At the r2SCAN level, the (1 0 0) orthorhombic Zr3IrS surface (Cmcm, #63) (Zr3IrS termination above Zr3IrS) shows a surface energy per unit area of 1.9 J m-2.
At the r2SCAN level, the (11-20) surface of BaSn5 (P6/mmm) (ending in BaSn5 over BaSn5) shows a surface energy per unit area of 0.4 J m-2.